DFT results

According to PBE0-D3(BJ), the gas-phase reaction Se(tBu)Cl → SeCl + tBu has a bond dissociation enthalpy at 298 K of 237.6 kJ/mol and a reaction entropy at 298 K and 1 bar of 179 J/(mol K). At the PBEsol + Boltzmann transport level, YCo2Si2 (I4/mmm) (remark: the same calculation in r2SCAN missed its lab check) shows a phonon-limited resistivity at 673 K (along a) of 44.8 μΩ cm, a phonon-limited resistivity at 673 K (along c) of 23.8 μΩ cm and a phonon-limited resistivity at 673 K (averaged over directions) of 34.7 μΩ cm. At the DD-PBE0 level, interstitial H in amorphous In-Zn oxide (In:Zn = 2:1) (168-atom sample no. 3, Fermi level at the conduction band minimum, against ½H2) (remark: a learned potential made the glass; not checked against measurements) shows a formation energy at the most stable site (charge +1) of -1.65 eV, a formation energy at the most stable site (charge -1, counting only the hydride at -1) of 0.60 eV and a formation energy at the most stable site (charge -1, as a hydroxyl beside two trapped electrons) of -0.56 eV. According to HSE06 (partly with r²SCAN force constants) + T-matrix and Boltzmann transport, N incorporated on the O sublattice in indium gallium zinc oxide (R3m) (ordered model, (3 Ga + 1 Zn)-coordinated O site, neutral, 1 unpaired electron, 1e20 defects/cm³, 300 K, relaxation-time approximation) (remark: the same calculation in r2SCAN missed its lab check; leaves out scattering by the defect's spin or reorientation; the real, disordered material conducts heat much less well) has a phonon frequency (below which 50% of the heat is carried) of 1.8 THz and a phonon mean free path (below which 50% of the heat is carried) of 180 nm. According to HSE06-D3(BJ)//r²SCAN+rVV10, the etch step F2(g) → F (on 1 Al) + F (on 1 O) (F2 breaking its F-F bond) on pristine α-Al2O3(0001) (cell area 1.37 nm²) (remark: not checked against measurements) has a reaction energy (from the separated reactants to the product) of -2.96 eV. At the HSE06 on r²SCAN+rVV10 geometries level, GaN (wurtzite), Hf content 12.5% of cation sites, compensating cation vacancies 4.17% of cation sites (fully relaxed, one Ga40Hf6N48 SQS, uniform switching through the layered hexagonal (P6_3/mmc) structure) (remark: not checked against measurements) shows a switching barrier of 309.9 meV per formula unit. According to HISS, fluorine interstitial defect in amorphous In-Ga-Zn oxide of metal composition In:Ga:Zn = 2:1:1 (site where it relaxes to a fluoride ion in the -1 charge state, F coordinated to Ga (1.99 Å) and In (2.19 Å), Fermi level at the CBM, relative to ½F2) (remark: a learned potential made the glass; not checked against measurements; one site in one model) has a formation energy (charge -1) of -3.54 eV. At the HSE06 on r²SCAN+rVV10 geometries level, wurtzite GaN co-doped with Ca (8.33% of cation sites) and Hf (8.33% of cation sites) ((0001) film, in-plane biaxial strain -2%, a single quasi-random Ga40Ca4Hf4N48 configuration) (remark: this method missed its lab check) shows a calculated band gap (counting any defect levels) of 3.0 eV. At the DD-r²SCAN level, H in an interstitial position paired with P incorporated on the Si sublattice in beta-silicon nitride (N↑ − N↓ equivalent to 0 μB at q = +2 and 1 μB at q = +1, higher-lying local minimum at q = +2) (remark: a lower electronic state was found; it has rearranged away from the named sites; one charge is never the lowest (negative U); the pair isn't bound at some charges; one vibration describes it poorly; from an extrapolated curve; such barriers missed their lab check, and real ones can be far lower) shows a Marcus capture barrier (electron capture at charge +2) of 0.01 eV and a Marcus capture barrier (hole capture at charge +1) of 0.00 eV. According to RPBE on r²SCAN geometries, Al migration by the interstitial mechanism in Ta5N6 (P63/mcm) (remark: not checked against measurements; a lower path may be missing) has a migration barrier (within the (001) plane) of 3.37 eV, a upper bound on the migration barrier (in all three dimensions) of 8.64 eV and a solution energy at the highest saddle (against bulk Al) of 4.52 eV. According to binary-encounter-Bethe (BEB) theory on Hartree-Fock orbitals with an ωB97M-V threshold, gaseous Mg(SiH3)2 (name: bis(silyl)magnesium) (remark: not checked against measurements) has an electron-impact ionization rate coefficient (Maxwellian electrons, kT = 2 eV) of 7.9e-16 m³/s, an electron-impact ionization rate coefficient (Maxwellian electrons, kT = 3 eV) of 5.2e-15 m³/s, an electron-impact ionization rate coefficient (Maxwellian electrons, kT = 5 eV) of 2.8e-14 m³/s and an electron-impact ionization rate coefficient (Maxwellian electrons, kT = 10 eV) of 1.2e-13 m³/s. According to LAK on r²SCAN geometries, an O atom (bonded to 1 In and 3 Zn; 3.27 Å from the defect) at interstitial H (charge +1; as a hydroxyl; nearest metals Zn at 2.4 Å, Zn at 2.4 Å, In at 2.5 Å, Zn at 2.8 Å and In at 2.9 Å) in amorphous phase of In-Ga-Zn-O with 5:1:6 cation stoichiometry (remark: such values missed their lab check; a learned potential made the glass) has a quadrupole coupling C_Q of ¹⁷O of -2.51 MHz. At the optB88-vdW//rev-vdW-DF2 level, surface decomposition of SiH4* to SiH3* + H* on the Si termination of tetragonal-phase WSi2(112) (remark: not checked against measurements) shows a reaction energy (each species adsorbed separately) of -1.15 eV. According to r²SCAN+rVV10, a free-standing (001) slab of polar orthorhombic (Pca21) ZrO2 with 6 cation layers (1×2 slab, polar c axis, 1 added F⁻ at the positive face and as many F on O sites at the negative face per 53 Å² cell) (remark: not checked against measurements) has a change from the bulk in the spacing between cation layers 1 and 2 (counted from the polarization's positive face) of -2.4 %, a change from the bulk in the spacing between cation layers 2 and 3 (counted from the polarization's positive face) of 1.8 %, a change from the bulk in the spacing between cation layers 3 and 4 (counted from the polarization's positive face) of 0.3 %, a change from the bulk in the spacing between cation layers 4 and 5 (counted from the polarization's positive face) of 1.8 % and a change from the bulk in the spacing between cation layers 5 and 6 (counted from the polarization's positive face) of 0.5 %. According to LAK, D022 VNi3 (I4/mmm) (r2SCAN structure) has a mean Fermi velocity of 3.82 ×10⁵ m/s. At the r²SCAN+rVV10 level, one H2 molecule in Si32C16O48H32 model of organosilicate glass (SiCOH) in which one bridge in four is CH2 (bottleneck of one cell, ring = 7 Si + 7 O, d(bottleneck center–nearest atom) = 2.48 Å in the unperturbed host, guest–host d_min = 2.25 Å for H···O) (remark: the glass is a bond-switching model) shows a length of the hop over the barrier of 4.5 Å, a largest net move of an atom of the glass in the hop over the barrier of 0.1 Å, a barrier of that single hop from its shallower side (at coarser settings) of 0.18 eV and a barrier of that single hop from its deeper side (at coarser settings) of 0.22 eV. At the r²SCAN + Boltzmann transport with a constant relaxation time level, Y2Pt (Pnma) (at the r2SCAN equilibrium geometry, lattice constants ordered b < a < c) (remark: this method missed its lab check on Hall coefficients for a constant mean free path; so anisotropic that a polycrystal's value can lie far from the mean) shows an ordinary weak-field Hall coefficient at 295 K (negative if electron-like) (field along a) of -1.99 ×10⁻¹⁰ m³/C, an ordinary weak-field Hall coefficient at 295 K (negative if electron-like) (field along b) of -11.8 ×10⁻¹⁰ m³/C, an ordinary weak-field Hall coefficient at 295 K (negative if electron-like) (field along c) of 1.08 ×10⁻¹⁰ m³/C and an ordinary weak-field Hall coefficient at 295 K (negative if electron-like) (averaged over directions) of -4.23 ×10⁻¹⁰ m³/C. According to harmonic transition-state theory on rev-vdW-DF2, SiBr2Cl_ads → SiBrCl_ads + Br_ads on silicon-terminated NbSi2(10-12) (remark: this method missed its lab check on barriers) has a log10 of the forward rate constant in s⁻¹ (200 °C) of 11.0, a log10 of the forward rate constant in s⁻¹ (300 °C) of 11.3, a log10 of the forward rate constant in s⁻¹ (400 °C) of 11.5 and a log10 of the backward rate constant in s⁻¹ (300 °C, per site at unit coverages) of 7.6. At the HSE06 on r²SCAN geometries level, a Zn atom (bonded to 4 O; 3.47 Å from the defect) at an O vacancy (charge 0; the missing O was bonded to 1 In, 1 Ga and 2 Zn; nearest metals Ga at 1.6 Å, Zn at 1.7 Å, In at 2.4 Å, Zn at 2.6 Å and Zn at 3.3 Å) in amorphous phase of In-Ga-Zn-O with 1:1:4 cation stoichiometry (remark: such values missed their lab check; a learned potential made the glass) shows a quadrupole coupling C_Q of ⁶⁷Zn of 20.8 MHz. According to r²SCAN with spin–orbit coupling, La2C2Cl (C2/c) (r2SCAN-optimized geometry with lattice parameters b < c < a) has a product ρλ of resistivity and mean free path (constant mean free path, from the conductivity's mean over directions) of 38.8 ×10⁻¹⁶ Ω m². At the rev-vdW-DF2 level, the reaction Ru(acac)2(CO)2* → Ru(acac)2(CO)* + CO* on Al-terminated RuAl(100) precovered with 1.9 acac per nm² (1.61 nm² cell, acac: acetylacetonate) (remark: this method missed its lab check on clean surfaces' barriers; the barrier may be too high, as the path starts above the reactants' lowest state; the saddle has no imaginary mode on a rigid slab) shows an activation barrier from the adsorbed reactant of 1.45 eV. According to scalar-relativistic r²SCAN, a neutral Ca atom interacting with a neutral Ta atom in vacuum (lowest-lying state found, unrestricted orbitals) has an expectation value of S² (1.3 Å apart) of 3.76, an expectation value of S² (1.4 Å apart) of 3.77, an expectation value of S² (1.5 Å apart) of 3.78, an expectation value of S² (1.6 Å apart) of 3.79, an expectation value of S² (1.8 Å apart) of 8.80 and an expectation value of S² (2 Å apart) of 8.87. According to PBEsol on r²SCAN+rVV10 geometries, a wurtzite Al0.67Sc0.33N(0001) film sandwiched between two Al(111) electrodes under short-circuit boundary conditions (8 cation planes thick, ordered alloy with zigzag chains of the rarer cation, fcc Al strained to fit the film, abrupt single-domain model, with 1 N removed and 1 O added for each outermost cation at its top interface) (remark: not checked against measurements; an electrode reconstructed; carriers spilled into the film in r2SCAN+rVV10, so barriers and fields reflect a pinned band edge, not the interface) has a difference between the polarities in the two interfaces' mean electron barrier (polarized up minus down) of -0.61 eV. At the hybrid DFT (HSE06) level, As incorporated on the Ga sublattice in gallium nitride (charge +1, spin 1/2, about C3v symmetry, nucleus: Ga with 4 N at 1.95 Å, 3.03 Å from the atom with the most spin) (remark: this charge is never the stable one; the isotropic part lacks core polarization) shows an isotropic ⁶⁹Ga hyperfine coupling a of -10.4 MHz and an axial ⁶⁹Ga hyperfine coupling b (A∥ = a + 2b) of 0.56 MHz.